DFT results

* dissociation of adsorbed MoOCl₄ into adsorbed MoCl₄ and O on Mo(111): harmonic transition-state theory on r²SCAN+rVV10//rev-vdW-DF2 (remark: the same calculation in rev-vdW-DF2 missed its lab check on barriers; it probably has a faster way to split; only an estimate, as no saddle converged; a reactant or product has no intact minimum) log10 of the site-normalized backward rate constant in s⁻¹ at unit coverages, 300 °C 8.2
* the reaction SiHI3* → SiHI2* + I* on Si-terminated hexagonal MoSi2(10-11): harmonic transition-state theory on optB88-vdW//rev-vdW-DF2 (remark: the same calculation in rev-vdW-DF2 missed its lab check on barriers; the surface itself rearranges; an adsorbate has partly split; the saddle is mainly another motion than the bond's breaking; further bonds break past the saddle) log10 of the site-normalized backward rate constant in s⁻¹ at unit coverages, 300 °C 0.0
* CO₂* → CO* + O* over Ru(0001) with a CO precoverage of 5.9 per nm², simulation cell of 1.02 nm² in the surface plane: harmonic transition-state theory on RPBE//rev-vdW-DF2 log10 of the site-normalized backward rate constant in s⁻¹ at unit coverages, 300 °C -0.9